Computed values

DFT-r2SCAN predicts that ZrMo3V2N6 (space group P3m1) (remark: doubtful) has a ⟨d⟩ from the Zr site to its 6 NNs of 2.305 Å. r2SCAN+rVV10 gives ZrTa2SnSe8 (space group P2/m, monoclinic) a ⟨d⟩ from the Zr site to its 6 NNs of 2.679 Å. DFT-r2SCAN predicts that MgZnZr2P4O16 (space group C2/m, monoclinic) has a ⟨d⟩ from the Zr site to its 6 NNs of 2.102 Å. DFT-PBEsol gives Pt2ZrTeSe5 (space group Cm, monoclinic) a ⟨d⟩ from the Zr site to its 6 NNs of 2.733 Å. r2SCAN+D3(BJ) gives Zr4SnS10 (space group C2/m, monoclinic) a ⟨d⟩ from the Zr site to its 6 NNs of 2.565 Å.